At the r²SCAN level, Zr9Re4O3 (space group #194) shows a D_calc of 9.94 g/cc, an energy relative to the most stable decomposition products of -10 meV atom⁻¹, a cohesive energy Ec of 6.92 eV atom⁻¹ and an electronic density of states at the Fermi level N(EF) of 0.55 per eV per atom.

According to r²SCAN, MgCoGe (space group P4/nmm) has a mean atomic volume of 15.2 Å^3/atom.

According to r²SCAN, FeRh4Ga5 (space group #123) has a mean atomic volume of 13.4 Å^3/atom.

According to r²SCAN, MgTi4Co5 (space group P4/mmm) has a bulk modulus B of 130 GPa.

At the r²SCAN level, Cu2Cr3TiS8 (space group #166) shows a mean atomic volume of 17.3 Å^3/atom.

At the r²SCAN level, Pd2Se3 (space group #59) shows a top of the filled d band of -1.24 eV.

According to the RPA on the bulk modulus (on r2SCAN's orbitals), ScMg2Al (space group #47) has a bulk modulus in the random-phase approximation of 58.8 GPa.

At the r2SCAN+rVV10 level, Sr2Sn(OH)8 (space group P21/c) shows a shear elastic modulus of 35 GPa and a Young modulus of 88 GPa.

According to r²SCAN, Hf2CoCuGe2 (space group #26) has a maximum local magnetic moment of 1.07 μ_B, a μ_0M_s of 0.00 T, a modulus of the electron spin polarization P(EF) of 0.00 % and an energy gain of the FM state over the most stable alternative spin configuration of -33 meV per magnetic atom.

At the GW (G0W0 from HSE06) level, ZnAlSbTe (space group #156) shows a computed Eg of 1.83 eV.

At the r2SCAN+rVV10 level, (NH4)2(H3PO4)(SO4) (space group #7) shows a heat of formation of -1.18 eV atom⁻¹.

At the r²SCAN level, a Fe7Co(211) slab (space group #229) shows a surface energy per unit area of 2.66 J m-2.